{"compound": "diamond cubic Si", "system": "defect pair of hydrogen in an interstitial position and substitutional germanium, N↑ − N↓ equivalent to 0 μB at q = +1 and 1 μB at q = 0", "method": "r2SCAN", "remark": "one charge is never the lowest (negative U); such barriers missed their lab check, and real ones can be far lower", "Marcus capture barrier (electron capture at charge +1) [eV]": 0.10}
{"compound": "monoclinic HfO2", "space_group": "P21/c", "system": "Na on Hf's site, net spin 1 μB at charge 0 and 0 μB at charge -1, in a metastable form at charge -1", "method": "HISS", "remark": "one vibration describes it poorly; such barriers missed their lab check, and real ones can be far lower", "Marcus capture barrier (electron capture at charge 0) [eV]": 1.04}